- Zn-on-Hf substitutional defect near the amorphous HfO₂/amorphous InGaZn₄O₇ heterointerface, 4.7 Å from interface 1 in a-HfO₂, coordinated by 7 O: r2SCAN meta-GGA (remark: one site in one model; shallow levels aren't counted; its depth differs with its charge) stable charge state at the a-InGaZn₄O₇ VBM 0.00 e, most stable charge state when E_F lies at the CBM of a-InGaZn₄O₇ -2 e
- otherwise hydrogen-covered silicon (001)-(2×1) surface, reaction Si3H8(g) → SiH(SiH3)2* + H* (dissociative adsorption; SiH(SiH3)2 goes to the Ge atom and H to the Si atom) at the two atoms of one dimer (bare Si and bare Ge), surface supercell of 2.36 nm²: ωB97M-V//r²SCAN+rVV10 (remark: r2SCAN+rVV10 missed its lab check on barriers) energy barrier measured from the adsorbed state 0.48 eV, apparent barrier referenced to separated reactants -0.28 eV, energy barrier of the reverse step 2.33 eV, E_a,overall (largest energy increase from any state to a later one) 0.48 eV
- scandium monosilicide (0 2 1) [#63], outer planes as cut: Si/Sc/Sc/Si at depths of 0.0/1.1/1.3/2.4 Å, axes: 4.0 × 9.9 × 3.7 Å: rev-vdW-DF2 (remark: not checked against measurements) work function φ 4.56 eV
- third transition state (TS3) in the mechanism by which H₃PO₄ breaks the Ta–O bond of TaO(OH)₂-OTaO(OH)₂ (a cluster representing Ta₂O₅) in water, 3 further explicit waters, etchant at 1 mol/L, a path on which the metal first binds the new group; at this point: Ta-O breaks: ωB97M-V/SMD//B3LYP-D4 WBI(Ta–O_leaving) 0.06, IAO charge on the central Ta atom 1.95 e, IAO-derived partial atomic charge on the O being displaced -0.78 e
- amorphous indium gallium zinc oxide with an atomic ratio of In:Ga:Zn = 5:1:3, O atom (bonded to 2 In and 1 Ga at 1.83 to 2.24 Å), pristine, quenched model 3: HSE06 on r²SCAN geometries (remark: such values missed their lab check; a learned potential made the glass) nuclear quadrupole coupling constant C_Q of ¹⁷O 3.65 MHz
- amorphous form of InGaZnO₄, O atom (of a hydroxyl; neighbours Ga at 1.89 Å (which has 4 O), Zn at 2.03 Å (4 O); H at 0.984 Å; 0.98 Å from the defect) at interstitial H (charge +1; as a hydroxyl; nearest metals Ga at 2.3 Å, Ga at 2.4 Å, Zn at 2.6 Å, Zn at 2.6 Å and Ga at 2.9 Å), broadened by 1 eV, energy scale aligned to the experimental peak of ZnO: r²SCAN with a full core hole (remark: such values missed their lab check; a learned potential made the glass) O K-edge XANES onset energy at σ = 0.25 Mb 533.76 eV, center of gravity of the O K-edge absorption from 528 to 548 eV 539.48 eV, O K-edge XANES peak energy (peak 1 of 2) 536.8 eV, hν at the 2nd of 2 O K-edge absorption maxima 538.5 eV
- hexagonal gallium nitride, N_Ga center, net magnetization 0 μB (q = +2), 1 μB (q = +1), metastable geometry for q = +1: HSE06 + one-dimensional multiphonon theory (remark: depends on where the coupling is taken; such values missed their lab check badly, and real capture can be far faster) direct multiphonon hole capture cross-section at 300 K, charge state +1 2.8e-16 cm², direct multiphonon hole capture cross-section at 150 K, charge state +1 5.2e-17 cm², direct multiphonon hole capture cross-section at 450 K, charge state +1 6.2e-16 cm², hole trapping coefficient at 300 K via direct multiphonon emission, trap charge state +1 prior to capture 2.8e-09 cm³/s, local Arrhenius activation energy of the cross-section for capturing a hole at charge +1, near 300 K 0.05 eV
- hydroxyl-terminated α-Al₂O₃(0001) at a bridging OH coverage of 15.3 nm⁻², Al atom (in CH3AlCl; bonded to C and Cl, and to 3 O of the surface) of the adsorbed product of the step O-H* + AlMe2Cl → O-AlMeCl* + CH4, θ = 0.73 nm⁻²: r²SCAN on r²SCAN+rVV10 geometries (remark: the product may have lower forms) Bader charge on Al in the ground state 2.43 e, final-state Bader charge of Al, including the core-hole charge 2.67 e, adsorbate's uptake of Bader electrons in response to core ionisation (overstates the charge transfer) 0.33
- 4H-silicon carbide, Pt_Si center, 4H, hex. Si site, net charge +2, 1E+20 defects/cc, excl. free-carrier scattering, orientation avg.: HSE06 (partly with r²SCAN force constants) + T-matrix and Boltzmann transport (remark: the same calculation in r2SCAN missed its lab check on dopants that give free carriers; the defect's scattering is probably a little low; from a small supercell, whose images affect the defect strongly) κ_L (300 K, defect IFC perturbation only) 319 W/mK
- Mo(110), with half a layer of O in threefold hollows (2×1), F atom (in C5HF6O2; bonded to C; one of 6 alike) of reacted hexafluoroacetylacetone (enol) (split into C5HF6O2 (on Mo) and H (on O)), coverage 0.89 per nm²: r²SCAN ΔSCF on r²SCAN+rVV10 geometries (remark: its lab check passed, but had no case like this; other products may be lower) BE(F 1s) relative to the Fermi edge with single-line experimental calibration 686.95 eV
- Hf₀.₅Zr₀.₅O₂:La (Pca2₁, 6.25% cation-site substitution, 1.56% of O sites vacant for charge balance), biaxially strained (0%) (111) film, single Hf₁₅Zr₁₅La₂O₆₃ SQS, coherent polarization reversal, O-crossing path through Pbcm (cation planes traversed): r²SCAN+rVV10 (remark: not checked against measurements) ΔE_sw (switching barrier) 137.3 meV per formula unit, energy difference between the reversed and initial states at fixed dopant positions 5.6 meV per formula unit, P_sp (half the switching charge along c) 65.4 μC cm⁻², spontaneous polarization along the film normal 38.0 μC cm⁻²
- gas-phase dissociation CoCl2(SMe2)⁻ → CoCl2⁻ + Me2S: ωB97M-V//ωB97X-D3(BJ) (remark: not checked against measurements) D(0 K) 0.20 eV
- amorphous Si₃N₄ with 4.3×10¹⁴ cm⁻² NH₂ and 4.3×10¹⁴ cm⁻² NH, reaction [C4H11O3Si]* + Ru(tmm)(CO)3 → [C4H11O3Si]Ru(tmm)(CO)2* + CO (Ru(tmm)(CO)3 = tricarbonyl(trimethylenemethane)ruthenium) at a full inhibitor layer of butyltrihydroxysilane (bound by Si(nBu)(OH)3 + NH2* → SiC4H11O3* + NH3; 3.4 per nm²), less one molecule per cell,, in-plane cell area 1.16 nm², pressure of the gas 10 Pa: transition-state theory on r²SCAN+rVV10 (remark: not checked against measurements; its edge-sharing tetrahedra may be unusually reactive; one patch of a glass that a learned potential made; the reference layer relaxed to a lower form; the slab has a lower form; with estimated vibrations) activation energy of the reaction from the adsorbed state, from the local Arrhenius slope at 250 °C 1.86 eV, lg(A/s⁻¹) for the forward reaction of the adsorbed reactant, T = 250 °C 13.5, log10 of the forward rate constant from the adsorbed state (s⁻¹) at 250 °C -4.4, log10 of the reverse rate constant in s⁻¹ at 250 °C 9.8, log10 of the reactive uptake coefficient at 250 °C -16.0
- PH₃ on Al/Co-terminated CoAl(110): RPBE//rev-vdW-DF2 (remark: the same calculation in rev-vdW-DF2 missed its lab check) binding energy to the surface (negative if bound) -1.16 eV
- titanium carbide [#225], Pt solute, rich conditions defined by equilibrium with the elemental solids or by vacancy formation energies falling to zero, other intermetallic or compound phases disregarded: RPBE on r²SCAN geometries (remark: the same calculation in r2SCAN missed its lab check) activation energy for C-vacancy-mediated diffusion at equilibrium under Ti-rich conditions, referenced to the most stable site 3.07 eV, activation energy for C-vacancy-mediated diffusion at equilibrium under C-rich conditions, referenced to the most stable site 4.57 eV
- interstitial C near the interface of SiO2 on the polar faces of 4H-SiC, 0.5 Å into the 4H-SiC from interface 1, the Si face, (0001), of 4H-SiC against SiO2, bonded to 2 C + 1 Si at charge +2, bonded to 1 C + 3 Si at charge -2: HSE06 hybrid DFT (remark: one site in one model) total spin magnetisation in charge state 0 2 μ_B, minimum bond length at the C atom (C–C bond), charge state 0 1.398 Å, IAO partial charge on C (charge state 0) -0.62 e, largest Hirshfeld atomic magnetic moment, on C, in charge state 0 0.60 μ_B
- diamond-cubic germanium [#227], Au_Ge center, total spin moment of 0 μB in the -1 charge state and 1 μB in the -2 charge state: HISS (remark: the spin is unsure; such values missed their lab check) energy released on relaxing charge state -1 from the equilibrium geometry of charge state -2 to its own 0.10 eV, Huang–Rhys factor in charge state -1, starting from the geometry of charge state -2 8.1, accepting-mode phonon energy ħΩ for charge state -1, along the -1/-2 configuration coordinate 13 meV, energy released on relaxing charge state -2 from the equilibrium geometry of charge state -1 to its own 0.10 eV, Huang–Rhys factor in charge state -2, starting from the geometry of charge state -1 8.3, accepting-mode phonon energy ħΩ for charge state -2, along the -1/-2 configuration coordinate 12 meV
- the gas-phase protolysis MoO2Br2 + CH3CH(CH3)OH → MoO2(CH3CH(CH3)O)Br + HBr: PW6B95-D3(BJ)//ωB97X-D3(BJ) (remark: the same calculation in ωB97M-V missed its lab check on transition metals' reaction enthalpies) enthalpy of reaction at 298 K 2.4 kJ mol⁻¹
- gas-phase bond fission of PtOF₂ yielding PtOF + F: PBE0-D3(BJ)//ωB97X-D3(BJ) (remark: not checked against measurements; a ground state's spin is unsure) BDE at 0 K 2.60 eV
- conversion of surface-bound cyclo[C(CHCH₃)CHCHCHCH] to cyclo[C(CHCH₂)CHCHCHCH] by O adatoms, with OH* as co-product, on Co(0001): rev-vdW-DF2 breaking C-H bond distance at the TS 1.50 Å, H···O distance in the TS geometry (bond making) 1.28 Å, abs(ν_imag) at the TS, rigid slab 1498 1/cm, net charge on the adsorbate at the saddle point (Bader partitioning) -1.43 e, ΔE_ZPE‡ for the forward reaction -0.19 eV
- cubic yttrium oxide [#206], Ga hopping between interstitial positions, path: the lowest for long-range travel, charge +1: r2SCAN meta-GGA (remark: a rival form or path lies close; not checked against measurements) lowest principal value of the migration dipole tensor, P_saddle − ⟨P_ground⟩ with the ground state averaged over its orientations (positive when it dilates the lattice) 2.6 eV, ΔP_2 (ΔP_1 ≤ ΔP_2 ≤ ΔP_3), principal values of the saddle-point elastic dipole minus the orientation-averaged ground-state dipole, positive = expansive 4.5 eV, highest principal value of the activation elastic dipole tensor (saddle point minus orientation-averaged ground state, positive for expansion) 8.7 eV
- atomic N adsorbed on bare α-quartz SiO2(0001), closed by siloxane bridges, θ = 0.70 nm⁻²: HSE06-D3//r²SCAN+rVV10 (remark: not checked against measurements; at best metastable, as a reacted form is lower in r2SCAN+rVV10) ΔE_ads (negative means binding) -0.07 eV, adsorption energy using one-half the total energy of free N₂ as the zero 4.84 eV
- SiCl₃N(C(CH₃)(NCH₃))(CH₃)* → Me-amd* + SiCl₃* on Si-terminated RhSi(011) (MnP-type, b < a < c), Me-amd: N,N'-dimethylacetamidinate: r²SCAN+rVV10//rev-vdW-DF2 (remark: the same calculation in rev-vdW-DF2 missed its lab check; a lower path, on which other bonds change too, may exist; only an estimate, as no saddle converged) transition-state level on the energy profile, with the gas-phase reactant as zero 0.07 eV
- GaP [F-43m], Bi on P's site at the antiphase boundary on (110), after sliding sideways from the ideal structure, charge 0: r²SCAN (VASP) (remark: not checked against measurements; the reference site may not be converged) ΔE_seg (site adjacent to the fault plane, nearest position, negative = segregation favored) -0.260 eV
- wurtzite aluminum nitride, O_N–V_Al center, defect charge 0, total spin 1, approximate point group Cs: DD-PBE0 on HSE06 geometries total spin population on the Al atoms 0.01 electrons, total spin population on the N atoms 1.99 electrons, total spin population on the O atoms 0.00 electrons
- antimony atom replacing selenium in a free-standing 2H-MoSe₂ monolayer: dielectric-dependent range-separated hybrid r²SCAN thermodynamically stable charge state with the Fermi level at mid-gap -1 e, most positive stable charge state 1 e, lowest accessible stable charge state q -1 e
- carbon [#227], slip by 1/2[1-10] on the (111) plane, shuffle set, 3% compressive strain normal to the slip plane, including work against the constant normal stress: r2SCAN meta-GGA (remark: not checked against measurements) unstable stacking fault energy γ_usf with relaxation only normal to the slip plane 11221 mJ/m², u_max/u_slip on the γ-line, with relaxation only perpendicular to the slip plane 0.5, τ_max (relaxed only along the normal) 153.93 GPa
- a free-standing (110) film of 6 cation layers cut from polar orthorhombic (Pca21) HfO2, polar axis c, bare: r²SCAN+rVV10 (remark: not checked against measurements) average Bader charge per cation in cation layer 1 from each surface, both sides averaged 2.58 e, average Bader charge per cation in cation layer 2 from each surface, both sides averaged 2.65 e, average Bader charge per cation in cation layer 3 from each surface, both sides averaged 2.66 e
- gaseous N,N'-dimethyl-2,4-pentanediimine (enamine) (Hnacnac), C atom (bonded to 3 H and N; C-N 1.44 Å), in the isolated-molecule limit: r²SCAN ΔSCF on r²SCAN+rVV10 geometries C 1s core ionization energy (vacuum-level reference, calibrated using one measured peak) 291.58 eV, C 1s chemical shift referenced to the carbon atom bonded to 4 H in the free CH₄ molecule 0.74 eV, initial-state component of the C 1s binding energy shift with respect to C coordinated by 4 H atoms in gaseous CH₄ 1.43 eV, C 1s final-state shift (screening part only) vs. C bonded to 4 H in CH₄(g) -0.69 eV
- clean (001) surface of silicon with 2×1 periodicity, reaction Sb (adatom) + Si (top layer) → Sb (top layer) + Si (adatom) (an adatom's exchange into the top layer), surface supercell of 2.36 nm²: transition-state theory on r²SCAN+rVV10 (remark: not checked against measurements; a bare dimer is flat rather than buckled in some state; its electronic state is in doubt; other bonds change too) log10(k/s⁻¹) at 400 °C 0.2, log10(k/s⁻¹) at 600 °C 3.2, log10(k/s⁻¹) at 800 °C 5.1, log10(k/s⁻¹) at 1000 °C 6.4
- monoclinic ZrO2 [P21/c], Co on Zr's site, in its lowest form at each charge: HSE06 hybrid DFT (remark: the supercell may bias an open shell's anisotropy; not checked against measurements) P_min (q = -1, E_F at VBM), lowest principal value of the elastic dipole tensor P_ij (P > 0 for expansion) -7.3 eV, intermediate principal component of the defect elastic dipole in charge state -1, Fermi energy at the valence-band maximum, positive for a defect that expands the host -3.9 eV, largest principal value of the elastic dipole tensor in charge state -1 with the Fermi level at the VBM (positive for lattice expansion) -1.0 eV
- ordered Hf₀.₅Zr₀.₅O₂ [#2], Wᵢ center, ordered alloy, under the most favorable growth conditions for the defect, Δμ_W = 0 eV relative to the elemental phase: r²SCAN with HSE06 band edges (remark: a lower state may be missing; not checked against measurements) defect formation energy ΔH_D,q (q = +3, E_F = E_V) -4.02 eV, defect formation energy ΔH_D,q (q = +2, E_F = E_V) -1.00 eV, defect formation energy ΔH_D,q (q = +1, E_F = E_V) 2.79 eV, defect formation energy ΔH_D,q (q = 0, E_F = E_V) 6.91 eV, formation energy ΔE_f with the Fermi level at the center of the bandgap 4.05 eV